interstitial H in amorphous InGaZnO4 of low density (4.75 g/cm³), charge +1, as a hydroxyl whose O is bonded to Ga at 1.96 Å, In at 2.20 Å, In at 2.49 Å, with the next O 1.8 Å from H by r²SCAN (remark: a learned potential made the glass; this method's wavenumbers just missed their lab check) → O-H stretching mode frequency (harmonic) 3381 1/cm, O-H bond length 0.982 Å, Bader charge of the hydrogen atom 0.63 e
interstitial H in amorphous In-Zn oxide (In:Zn = 1:2), charge +1, as a hydroxyl whose O is bonded to Zn at 2.11 Å, Zn at 2.13 Å, In at 2.31 Å, with the next O 1.89 Å from H by r²SCAN (remark: a learned potential made the glass; this method's wavenumbers just missed their lab check) → O-H stretching mode frequency (harmonic) 3288 1/cm, O-H bond length 0.989 Å, Bader charge of the hydrogen atom 0.60 e
H at an interstitial site in amorphous In-Ga-Zn oxide (In:Ga:Zn = 1:1:2 at. ratio), q = +1, hydroxyl site: O coordinated by Zn (1.90 Å), Zn (2.06 Å), In (2.32 Å), next O 1.65 Å away from H by r²SCAN (remark: a learned potential made the glass; this method's wavenumbers just missed their lab check) → O-H stretching mode frequency (harmonic) 2891 1/cm, O-H bond length 1.008 Å, Bader charge of the hydrogen atom 0.64 e
H at an interstitial site in amorphous In-Ga-Zn oxide (In:Ga:Zn = 1:1:4 at. ratio), charge state q = +1, hydroxyl with r(O–Zn) = 2.16 Å, r(O–In) = 2.20, 2.26 Å and r(H···O) = 2.07 Å to the next O by r²SCAN (remark: a learned potential made the glass; this method's wavenumbers just missed their lab check) → O-H stretching mode frequency (harmonic) 3512 1/cm, O-H bond length 0.977 Å, Bader charge of the hydrogen atom 0.58 e
amorphous indium gallium oxide (In:Ga = 2:1 in atomic ratio) with interstitial hydrogen, charge state q = -1, hydroxyl with r(O–Ga) = 2.15 Å, r(O–In) = 2.33, 2.46 Å and r(H···O) = 2.09 Å to the next O by r²SCAN (remark: a learned potential made the glass; this method's wavenumbers just missed their lab check) → O-H stretching mode frequency (harmonic) 3716 1/cm, O-H bond length 0.966 Å, Bader charge of the hydrogen atom 0.57 e
interstitial H in amorphous In-Ga-Zn oxide (In:Ga:Zn = 2:1:3), charge -1, as a hydroxyl whose O is bonded to In at 2.20 Å, In at 2.20 Å, In at 2.48 Å, with the next O 2.35 Å from H by r²SCAN (remark: a learned potential made the glass; this method's wavenumbers just missed their lab check) → O-H stretching mode frequency (harmonic) 3723 1/cm, O-H bond length 0.967 Å, Bader charge of the hydrogen atom 0.55 e
amorphous gallium zinc oxide (Ga:Zn = 1:1 in atomic ratio) with interstitial hydrogen, H in a hydroxyl, charge state q = +1, hydroxyl O attached to Ga at 1.88 Å and to Zn at 2.09 Å, next O 1.93 Å from this H by r²SCAN (remark: a learned potential made the glass; this method's wavenumbers just missed their lab check) → O-H stretching mode frequency (harmonic) 3476 1/cm, O-H bond length 0.978 Å, Bader charge of the hydrogen atom 0.61 e
amorphous gallium zinc oxide (Ga:Zn = 5:1 in atomic ratio) with interstitial hydrogen, q = +1, hydroxyl site: O coordinated by Ga (2.03 Å), Ga (2.10 Å), Zn (2.36 Å), next O 1.89 Å away from H by r²SCAN (remark: a learned potential made the glass; this method's wavenumbers just missed their lab check) → O-H stretching mode frequency (harmonic) 3432 1/cm, O-H bond length 0.981 Å, Bader charge of the hydrogen atom 0.60 e
a-Ga₂O₃ with interstitial H, q = +1, O–H group with O–Ga = 2.00, 2.00, 2.32 Å and H···O = 1.57 Å to the next O by r²SCAN (remark: a learned potential made the glass; this method's wavenumbers just missed their lab check) → O-H stretching mode frequency (harmonic) 2893 1/cm, O-H bond length 1.006 Å, Bader charge of the hydrogen atom 0.62 e
H at an interstitial site in amorphous In-Ga-Zn oxide (In:Ga:Zn = 2:2:1 at. ratio), charge state +1, hydroxyl group, bonds O–Ga 2.02 Å, O–Zn 2.07 Å, O–In 2.48 Å, nearest H···O contact 2.12 Å by r²SCAN (remark: a learned potential made the glass; this method's wavenumbers just missed their lab check) → O-H stretching mode frequency (harmonic) 3488 1/cm, O-H bond length 0.979 Å, Bader charge of the hydrogen atom 0.59 e
H at an interstitial site in amorphous In-Ga-Zn oxide (In:Ga:Zn = 1:3:6 at. ratio), q = -1, hydroxyl site: O coordinated by Zn (2.04 Å), Zn (2.05 Å), Ga (2.11 Å), next O 2.01 Å away from H by r²SCAN (remark: a learned potential made the glass; this method's wavenumbers just missed their lab check) → O-H stretching mode frequency (harmonic) 3570 1/cm, O-H bond length 0.974 Å, Bader charge of the hydrogen atom 0.60 e
interstitial H in amorphous In-Ga-Sn oxide (In:Ga:Sn = 4:1:1), charge +1, as a hydroxyl whose O is bonded to In at 2.16 Å, In at 2.20 Å, In at 2.48 Å, with the next O 1.73 Å from H by r²SCAN (remark: a learned potential made the glass; this method's wavenumbers just missed their lab check) → O-H stretching mode frequency (harmonic) 3128 1/cm, O-H bond length 0.995 Å, Bader charge of the hydrogen atom 0.61 e
interstitial H in amorphous In-Ga-Zn oxide (In:Ga:Zn = 10:1:1), charge -1, as a hydroxyl whose O is bonded to In at 2.20 Å, In at 2.22 Å, In at 2.25 Å, with the next O 1.96 Å from H by r²SCAN (remark: a learned potential made the glass; this method's wavenumbers just missed their lab check) → O-H stretching mode frequency (harmonic) 3634 1/cm, O-H bond length 0.971 Å, Bader charge of the hydrogen atom 0.58 e
amorphous indium gallium oxide (In:Ga = 3:1 in atomic ratio) with interstitial hydrogen, charge state q = +1, hydroxyl with r(O–Ga) = 1.99 Å, r(O–In) = 2.24, 2.55 Å and r(H···O) = 2.29 Å to the next O by r²SCAN (remark: a learned potential made the glass; this method's wavenumbers just missed their lab check) → O-H stretching mode frequency (harmonic) 3663 1/cm, O-H bond length 0.970 Å, Bader charge of the hydrogen atom 0.60 e
interstitial H in amorphous In-Ga-Zn oxide (In:Ga:Zn = 1:4:1), charge -1, as a hydroxyl whose O is bonded to Ga at 1.86 Å, Zn at 1.99 Å, with the next O 1.87 Å from H by r²SCAN (remark: a learned potential made the glass; this method's wavenumbers just missed their lab check) → O-H stretching mode frequency (harmonic) 3348 1/cm, O-H bond length 0.984 Å, Bader charge of the hydrogen atom 0.63 e
H at an interstitial site in amorphous In-Ga-Zn oxide (In:Ga:Zn = 3:1:1 at. ratio), charge state q = +1, hydroxyl with r(O–Zn) = 2.11 Å, r(O–In) = 2.26, 2.28 Å and r(H···O) = 2.07 Å to the next O by r²SCAN (remark: a learned potential made the glass; this method's wavenumbers just missed their lab check) → O-H stretching mode frequency (harmonic) 3515 1/cm, O-H bond length 0.977 Å, Bader charge of the hydrogen atom 0.60 e